First-principles data

compound	space group	method	remark	result	measured
triclinic AgMg23W7TcO48	P1, no. 1	r²SCANh	-	computed VBM–CBM gap 1.69 eV	-
hexagonal lithium magnesium nickel oxide (Li2MgNi3O8)	P6_3mc, no. 186	r2SCAN	-	magnetic moment per atom 0.00 μB per atom	-
Hf6Ge7Se7	I4/mmm	r²SCAN+rVV10	-	ΔHf -0.96 eV atom⁻¹	-
GeSi2	Pbam	r²SCAN+rVV10	-	crystal density 3.34 g/cc; energy above the convex hull of competing phases 41 meV/atom; cohesive energy (E_coh) 4.52 eV atom⁻¹	-
La4Cu4O4SeS3	P4mm	r2SCAN	-	ΔHf -2.26 eV atom⁻¹	-
hexagonal rubidium bismuth selenide (RbBiSe2)	P6_3/mmc, no. 194	r²SCAN+rVV10	-	magnetic moment per atom 0.00 μB per atom	-
ullmannite-type PdSbSe	-	RPBE	on (100)	electrochemical double layer capacitance per unit area at the RPBE level 14.4 μF/cm²; E_pzc from RPBE -0.10 V	-
wadsleyite (Mg2SiO4)	Imma, no. 74	r2SCAN	-	ΔHf -3.04 eV atom⁻¹	formation enthalpy -2142 kJ/mol (β, 298 K)
Na2CuAl4Si2	I4/mmm	r2SCAN	-	magnetic moment per atom 0.00 μB per atom	-
tetragonal TlAgZnGeS4	I-4, no. 82	r²SCAN+rVV10	-	average volume per atom 22.3 Å^3/atom	-
Rb(HNO3)2(NO3)	P1	HSE06	-	computed VBM–CBM gap 4.80 eV	-
hexagonal yttrium aluminum carbide (Y2AlC)	P6_3/mmc, no. 194	r2SCAN	the magnetic order is undecided	magnetic moment per atom 0.06 μB per atom	-